formula & space group & case & theory & result \\
\hline
AgHgBr3 & C2/m & (11-2) surface & r²SCAN+D4 & surface energy σ 0.17 J/m^2 \\
Nb10Ge7(10-11) & P-31m & - & DFT (r2SCAN) & surface energy σ 1.90 J/m^2 \\
Zr2RhAu3 & P4mm & - & DFT (r2SCAN) & mass density 13.37 g/cc; energy relative to competing phases -15 meV per atom; cohesive energy (E_coh) 5.23 eV per atom; D(E_F) 0.52 per eV per atom \\
Cu2CdSnTeS3 & Cm & - & DFT (r2SCAN) & mass density 5.20 g/cc; energy relative to competing phases 39 meV per atom; cohesive energy (E_coh) 3.34 eV per atom \\